Simulation summary

crystal  symmetry  case  functional  remark  result
Ge2TeSe  R3m  -  an independent-particle absorption spectrum (r2SCAN, shifted to G0W0's gap)  -  absorption coefficient at 1064 nm 4.42 per μm; Δn at 1064 nm 0.638; refractive index n (λ = 1064 nm) 6.46; calculated blueshift of the optical absorption onset from the electronic band gap 0.17 eV
Sn2TeSe  Pmn21  -  an independent-particle absorption spectrum (r2SCAN, shifted to G0W0's gap)  -  absorption coefficient at 1064 nm 0.00 per μm; Δn at 1064 nm 0.494; refractive index n (λ = 1064 nm) 4.50; calculated blueshift of the optical absorption onset from the electronic band gap 0.43 eV
TaNbTe2I2  Cm  gap: HSE06, wavelength: 1064, thickness: 500  r2SCAN+rVV10 with independent particles and HSE06's gap  on HSE06's gap  absorption coefficient at 1064 nm 30.23 per μm; maximum theoretical power conversion efficiency (PCE) of a solar absorber layer 500 nm thick 29.4 %
NaSnTeI  P4/nmm  -  an independent-particle absorption spectrum (r2SCAN+rVV10, shifted to G0W0's gap)  -  absorption coefficient at 1064 nm 10.96 per μm; Δn at 1064 nm 2.396; refractive index n (λ = 1064 nm) 5.15; calculated blueshift of the optical absorption onset from the electronic band gap 0.00 eV